Compound, Case, Method, Remark, Result
a-SiO2 (4.1 OH/nm²), "reaction [C2H3O2]* + Ti(NMe2)4 → NMe2* + [C2H3O2]Ti(NMe2)3 (Ti(NMe2)4 = tetrakis(dimethylamido)titanium) at a full inhibitor layer of acetic acid (bound by AcOH + OH* → C2H3O2* + H2O; 3.4 per nm²), surface cell area 1.45 nm²", rev-vdW-DF2//r2SCAN+rVV10, not checked against measurements; one patch of a glass that a learned potential made; the separated products may be too high; the slab has a lower form, reaction energy (from the separated reactants to the separated products) -0.61 eV
polar orthorhombic Hf0.5Zr0.5O2 (space group 29) with cation-site Ca at 3.12% and compensating O vacancies on 1.56% of the O sublattice, "on a (001) polar-phase template at +3% epitaxial strain, in its own energetically favored orientation, one Zr16Hf15CaO63 quasirandom configuration", HSE06 on r2SCAN+rVV10 geometries, not checked against measurements, highest filled level relative to the polar Pca21 film's (aligned at the anions) -0.06 eV; lowest empty level relative to the polar Pca21 film's (aligned at the anions) 0.09 eV
a-TiO2 (4.1 OH/nm²), "tetrakis(dimethylamido)hafnium adsorbed on a full inhibitor layer of ethanol (bound by EtOH + OH* → C2H5O* + H2O; 4.1 per nm²), less one molecule per cell,, surface cell area 1.46 nm², p = 10 Pa", transition-state theory on rev-vdW-DF2//r2SCAN+rVV10, not checked against measurements; one patch of a glass that a learned potential made; with estimated vibrations, "log10 of the equilibrium fractional coverage by the intact molecule, ignoring reactions (250 °C) -6.6"
Σ61 (954)[-111] symmetric tilt grain boundary in fcc Al, -, r2SCAN meta-GGA, -, "radius of the largest interstitial hole, to the nearest nucleus 2.32 Å"
a single Cu adatom on Mo(110) under 3% of biaxial compression, -, r2SCAN+rVV10, not checked against measurements, hopping diffusion barrier in the easiest direction 0.248 eV
"initially bare InP(110), after adsorbing 2.0 HF per nm²", 1.47 nm² cell, r2SCAN+rVV10, "a rebuilt layer, which a real surface needn't reach", mean Bader charge before the modification (surface In bonded to 1 F of the added atoms) 0.89 e; mean Bader charge after the modification (surface In bonded to 1 F of the added atoms) 1.15 e; mean length of the intact back bonds to P before the modification (surface In bonded to 1 F of the added atoms) 2.525 Å; mean length of the intact back bonds to P after the modification (surface In bonded to 1 F of the added atoms) 2.556 Å
*CH3CH(CH3)N → *CH3C(CH3)N + *H on the Al/Ni-terminated NiAl(110) facet, -, harmonic transition-state theory on optB88-vdW//rev-vdW-DF2, the same calculation in rev-vdW-DF2 missed its lab check on barriers, "log10 of the forward rate constant in s⁻¹ (200 °C) 4.5; log10 of the forward rate constant in s⁻¹ (300 °C) 6.0; log10 of the forward rate constant in s⁻¹ (400 °C) 7.0; log10 of the backward rate constant in s⁻¹ (300 °C, per site at unit coverages) 7.7"
step NH3* + I* → NH2* + HI* on Al3Ta(110) with Al termination, -, harmonic transition-state theory on rev-vdW-DF2, this method missed its lab check on barriers; a lower minimum lies just before the saddle, "log10 of the forward rate constant in s⁻¹ (200 °C, per site at unit coverages) -1.5; log10 of the forward rate constant in s⁻¹ (300 °C, per site at unit coverages) 0.8; log10 of the forward rate constant in s⁻¹ (400 °C, per site at unit coverages) 2.4"